Zn4SO3 (space group No. 221) / r2SCAN meta-GGA (remark: doubtful: it includes the strain energy of another functional's geometry) / energy of mixing from ZnO and ZnS in the Fm-3m structure: 201.0 meV/atom
Zn2SO (space group P4/mmm) / DFT (PBEsol) (remark: doubtful: the cell and its end members may not have kept one structure) / energy of mixing from ZnO and ZnS in the Fm-3m structure: 219.2 meV/atom